Ca2HFCl2 (P-4m2)
functional: SevenNet-l3i5+D3(BJ) (machine-learned potential)
B0: 52 GPa